crystal & system & theory & remark & result \\
\hline
a shorted capacitor of wurtzite Al0.75Y0.25N (0001) between Si-ended CoSi2(111) electrodes & 8 cation planes thick, ordered alloy with zigzag chains of the rarer cation, fluorite-type CoSi2 strained to fit the film, abrupt single-domain model, planes counted from the interface that the polarization points away from & r2SCAN+rVV10 & not checked against measurements; an electrode reconstructed & mean Bader charge per cation in cation plane 7 2.28 e; mean Bader charge per cation in cation plane 8 2.19 e \\
gas-phase dissociation Nb(vinyl)F4⁺ → Nb(vinyl)F3 + F⁺ & - & ωB97M-V//ωB97X-D3(BJ) & not checked against measurements & 0 K dissociation energy 12.96 eV \\
aqueous cleavage of the Si-Si bond of Si(OH)-Si across the dimer of a nine-atom cage cut from Si(100) and capped with H (a cluster model of silicon) by F⁻ & 3 further explicit waters, etchant at 1 mol/L, associative path & ωB97M-V/SMD//B3LYP-D4 & this method missed its lab check & Gibbs energy of activation at 25 °C taken as the largest increase from the reactants or any preceding minimum 72.9 kJ/mol; lg(k/s⁻¹) per bond from Eyring theory at 25 °C and c(etchant) = 1 mol/L 0.0; Eyring log(k$_2$/M⁻¹ s⁻¹) per bond at 25 °C and infinite dilution 0.0 \\
ClF$_3$ at the H-terminated 4H-SiC(0001) surface, one H atom per topmost Si & coverage 1.02 per nm², intact & r2SCAN+rVV10 & not checked against measurements; at best metastable, as a reacted form is lower in r2SCAN+rVV10 & binding energy to the surface (negative if bound) -0.25 eV \\
am-InGaZnO$_4$ & O atom (bonded to 2 Ga and 1 Zn; 3.11 Å from the defect) at an O vacancy (charge +2; the missing O was bonded to 1 In, 1 Ga and 1 Zn; nearest metals Zn at 2.0 Å, Ga at 2.3 Å, In at 2.5 Å, Ga at 3.1 Å and Ga at 3.3 Å) & DFT (r2SCAN) & such values missed their lab check; a learned potential made the glass & ¹⁷O C_Q 5.76 MHz; quadrupole asymmetry parameter η 0.60 \\
β-Si3N4(0001) with 6.0 NH2 and 6.0 NH per nm² & In atom (bonded to 3 Cl, and to N of the surface) of intact adsorbed InCl3, coverage 0.67 per nm² & r2SCAN ΔSCF on r2SCAN+rVV10 geometries & its lab check passed, but had no case like this; its calibration, in a metal, may not carry over & In 3d5/2 binding energy (referenced to the vacuum level of the adsorbate-free surface, calibrated to one measured line) 449.72 eV \\
hydroxylated monoclinic HfO2(-111), with 2.3 terminal OH and 2.3 bridging OH per nm² & band of the symmetric C-H stretch of CH3 bonded to Si (3 modes per cell) at the reacting site after the step O-H* + SiMe3(NMe2) → O-SiMe3* + HNMe2, 1.3 nm² cell & DFT (PBEsol) & not checked against measurements; the product may have lower forms; rough, from few k-points & IR intensity per cell summed over both in-plane directions 3.0 km/mol \\
atomic H adsorbed on W(110), with half a layer of O in threefold hollows (2×1) & coverage 0.88 per nm² & RPA@PBEsol//r2SCAN+rVV10 & not checked against measurements & binding energy to the surface (negative if bound) -2.76 eV \\